cyclo[CCHCHCHCHCH] adsorbed on Si-terminated tetragonal MoSi2(112) / optB88-vdW//rev-vdW-DF2 (remark: the same calculation in rev-vdW-DF2 missed its lab check) / formation energy (against CH4(g) and H2(g)): 5.55 eV
Al(CH2CHCH2)(N(CH3)2) surface species on Al/Co-terminated CoAl(110) / r2SCAN+rVV10//rev-vdW-DF2 (remark: the same calculation in rev-vdW-DF2 missed its lab check; the slab's lower magnetic state isn't used) / formation energy (against Al(s), CH4(g), NH3(g) and H2(g)): 2.58 eV
CHCO adsorbed on Rh(111) precovered with 6.0 CH3C per nm², 1.01 nm² cell / optB88-vdW//rev-vdW-DF2 (remark: the same calculation in rev-vdW-DF2 missed its lab check on clean surfaces) / formation energy (against CH4(g), H2O(g) and H2(g)): 2.40 eV / change in adsorption energy from the clean surface (positive if weaker): -0.01 eV
substitutional fluorine impurity (F_O) in amorphous In-Ga-Zn-O of composition In:Ga:Zn = 2:3:1, O site, original bond lengths 1.83 Å (Ga), 2.01 Å (In), 2.33 Å (In), Fermi energy at the CBM, relative to ½F2 and ½O2 / HSE06 (relaxed in HSE06) (remark: a learned potential made the glass; not checked against measurements; one site in one model; the ion has left its site, so it's more like an interstitial near a neutral vacancy) / formation energy (charge -1): -0.66 eV
AlH(CH3)2Cl(ads) on NiAl(110) with Al/Ni termination / rev-vdW-DF2 (remark: this method missed its lab check; some starts fell apart, so it may be short-lived) / formation energy (against Al(s), CH4(g), HCl(g) and H2(g)): -0.63 eV
O-vacancy defect in a-In-Ga-Zn-O of metal composition In:Ga:Zn = 2:1:1 (atomic), mean over 4 sites with 1 In + 1 Ga + 1 Zn around the O site, Fermi level at the conduction band minimum, against ½O2 / hybrid DFT (HSE06) (remark: a learned potential made the glass; not checked against measurements; some of its traps are shallow in r2SCAN, and may ionise in a larger cell) / formation energy (charge 0): 3.30 eV
Al(CH3)3F adsorbed on Mo(110) / optB88-vdW//rev-vdW-DF2 (remark: the same calculation in rev-vdW-DF2 missed its lab check; some starts fell apart, so it may be short-lived) / formation energy (against Al(s), CH4(g), HF(g) and H2(g)): -1.23 eV
Al(N(CH3)2) adsorbed at the Al/Ir-terminated (110) face of IrAl / RPBE//rev-vdW-DF2 (remark: the same calculation in rev-vdW-DF2 missed its lab check) / formation energy (against Al(s), CH4(g), NH3(g) and H2(g)): 0.43 eV